DFT results

MACE-MPA-0+D3(BJ) (machine-learned potential) gives P replacing S (PS) (site 6 of 6) in ordered Hf0.5Ti0.5S1.5Se0.5 in Cm (1-in-18 replacement) a substitution energy E_sub of 2.0 eV.
r2SCAN-L gives Si substituting for Al (next to 6 Al, 2 Cu and 6 Ru) in Ru5CuAl6 in C2/m (1 in 12) (remark: doubtful: it includes the strain energy of another functional's geometry) a substitution energy E_sub of -0.1 eV.
BEEF-vdW gives Mo replacing Cr (MoCr) in ordered Hf0.5Zr0.5Cr2 in F-43m (1-in-16 replacement) a substitution energy E_sub of 0.0 eV.
MACE-MPA-0 (machine-learned potential) gives Nb replacing Cd (NbCd) in CdAs2 in I4_122 (1-in-8 replacement) a substitution energy E_sub of 1.2 eV.
r2SCAN+SOC predicts that Sn replacing Ti (SnTi) in Ni3Sn-type Ti3In (1-in-18 replacement) has a substitution energy E_sub of 0.0 eV.
PBEsol gives N replacing O (NO) (2-fold site) in LiNbO3 in Pm (1-in-18 replacement) a substitution energy E_sub of 5.3 eV.
LDA predicts that Bi replacing Co (BiCo) in C15 NbCo2 in Fd-3m (1-in-16 replacement) (remark: doubtful: it includes the strain energy of another functional's geometry) has a substitution energy E_sub of 2.2 eV.
r2SCAN gives Mg replacing In (MgIn) in Ba2In2O5 in C2/m (1-in-8 replacement) a substitution energy E_sub of -0.4 eV.
r2SCAN gives Co replacing Ni (CoNi) in Ag3Cu2NiSn2 in P-4m2 (1-in-4 replacement) a substitution energy E_sub of 0.9 eV.
r2SCAN+SOC gives Sn replacing Si (SnSi) (site 4 of 4) in WSi4C5 in R3m (1-in-16 replacement) (remark: doubtful: it includes the strain energy of another functional's geometry) a substitution energy E_sub of 3.0 eV.
r2SCAN gives Pb replacing Al (PbAl) in BaMgPdAl in R3m (1-in-8 replacement) a substitution energy E_sub of -0.2 eV.
PBEsol gives Ti replacing vanadium (Ti_V) in V2NbMoS8 in Imm2 (1-in-4 replacement) (remark: doubtful: it includes the strain energy of another functional's geometry) a substitution energy E_sub of -0.7 eV.
PET-MAD-S 1.6 (machine-learned potential) predicts that Si replacing Sb (SiSb) in Pd2InSb in P-6m2 (1-in-8 replacement) has a substitution energy E_sub of 0.4 eV.
optB88-vdW predicts that Ga substituting for Hg (site 3 of 4) in Hg4Zn3Se2Te5 in Cm (1 in 12) (remark: doubtful: it includes the strain energy of another functional's geometry) has a substitution energy E_sub of -0.5 eV.
HSE06 predicts that Rh replacing Ir (RhIr) in Cu3Au-type TaIr3 (1-in-24 replacement) (remark: doubtful: it includes the strain energy of another functional's geometry) has a substitution energy E_sub of 0.1 eV.
HSE06 gives Cr replacing W (CrW) in TiWCo3Al3 in P-4m2 (1-in-4 replacement) (remark: doubtful: it includes the strain energy of another functional's geometry) a substitution energy E_sub of 0.0 eV.
vdW-DF-cx gives Sb replacing P (SbP) in Fe2P2O7 in C2/m (1-in-6 replacement) (remark: doubtful: it includes the strain energy of another functional's geometry) a substitution energy E_sub of 4.2 eV.
HSE06 gives Ru replacing Sb (RuSb) in SnSb2Te4 in R-3m (1-in-8 replacement) (remark: doubtful: it includes the strain energy of another functional's geometry) a substitution energy E_sub of 0.4 eV.
r2SCAN+SOC predicts that Tl substituting for Al in Sr2Pd4Zn3Al in P-4m2 (1 in 4) (remark: doubtful: it includes the strain energy of another functional's geometry) has a substitution energy E_sub of 0.7 eV.
HSE06 predicts that In replacing Si (InSi) (13-fold site) in Zr5Si4 in P6_3/mcm (1-in-16 replacement) has a substitution energy E_sub of 1.4 eV.
LDA predicts that I replacing Te (ITe) (next to 1 Nb and 2 W) in NbW2MoTe8 in Pmm2 (1-in-16 replacement) has a substitution energy E_sub of -0.8 eV.
MS-PBEl predicts that Nb substituting for Sb in Pd2SbTe3 in P-3 (1 in 6) (remark: doubtful: it includes the strain energy of another functional's geometry) has a substitution energy E_sub of 2.0 eV.
LDA predicts that S substituting for O (next to 1 Te) in Bi6TeO12 in R-3 (1 in 24) (remark: doubtful: it includes the strain energy of another functional's geometry) has a substitution energy E_sub of 3.1 eV.
r2SCAN predicts that Bi substituting for Hf in Hf2Ge in I4/mcm (1 in 16) has a substitution energy E_sub of 2.7 eV.
vdW-DF-C09 predicts that Ca replacing Pt (CaPt) in L12 PtCu3 (1-in-8 replacement) (remark: doubtful: it includes the strain energy of another functional's geometry) has a substitution energy E_sub of 1.1 eV.
LDA predicts that Nb replacing Ta (NbTa) in TaMoN in P4/nmm (1-in-8 replacement) (remark: doubtful: it includes the strain energy of another functional's geometry) has a substitution energy E_sub of 0.1 eV.
PET-OMat-S (machine-learned potential) gives Ti substituting for Ta in TaNb5C3 in R3 (1 in 4) a substitution energy E_sub of -0.1 eV.
HSE06 predicts that Cl replacing S (ClS) (next to 2 Cd and 2 Mg) in Mg3Cd3S2Te4 in P1 (1-in-6 replacement) (remark: doubtful: it includes the strain energy of another functional's geometry) has a substitution energy E_sub of 1.0 eV.
HSE06 predicts that Sn replacing Al (SnAl) (site 3 of 3) in Al6As5Sb in P-4m2 (1-in-12 replacement) has a substitution energy E_sub of 1.8 eV.
PET-OMat-S (machine-learned potential) gives Mn replacing Ta (MnTa) in ordered Ta0.5Nb0.5W0.5Mo0.5 in Cmm2 (1-in-9 replacement) a substitution energy E_sub of 0.2 eV.
N12 predicts that O replacing N (ON) in Zr3SnN in Cmcm (1-in-6 replacement) has a substitution energy E_sub of -1.5 eV.
HSE06 gives In substituting for Pt in B20 PtAl in P213 (1 in 16) a substitution energy E_sub of 3.1 eV.